Calculated properties

compound & symmetry & system & theory & theoretical band-gap energy [eV] & experiment \\
\hline
MgZn5S6 & P3m1 & - & HSE06@PBE & 3.64 & - \\
NbWMo2S8 & P3m1 & +1% biaxial strain in the (0001) plane & optB88-vdW & 0.00 & - \\
HfSTe & - & sheet, +1% biaxial strain in its plane & HSE06 & 0.33 & - \\
alpha-quartz germania & - & - & SCAN & 3.75 & band gap = 6.6 eV (hexagonal, quartz type) \\
Rb2Ge2Cl3I3 & Pmmm & on the lattice of Rb2Sn2Cl3I3 & HSE06@PBE & 1.40 & - \\
MgZnSi4O10 & Amm2 & on the lattice of MgZnGe4O10 & PBEsol & 2.46 & - \\
B2NP & P-3m1 & - & r2SCAN+rVV10 & 0.00 & - \\
rhombohedral cadmium metastannate & - & - & HSE06 & 2.74 & band gap = 3.07 eV (ilmenite) \\
Sn2NF & Pmn21 & -3% uniaxial strain along [100] & PBE+D2 & 0.22 & - \\
PZT 50/50 & Pmm2 & - & HSE06 & 3.66 & - \\
Li2MgPb & Fm-3m & - & rev-vdW-DF2 & 0.00 & - \\
ScAlN2 & P4/mmm & +2% biaxial strain in the (001) plane & WC & 0.64 & - \\